Simulation summary

According to PBEsol on r²SCAN geometries, Ti-site Ge in amorphous Ru50Ti50 (site-averaged) (remark: not checked against measurements; a learned potential made the glass; only 1 site gave a value; sites were chosen for an easy hop of the host's atom) has a dopant–vacancy pair binding energy, adjacent Ti vacancy, positive if attractive of 0.23 eV and a migration barrier into a neighboring Ti vacancy of 0.92 eV.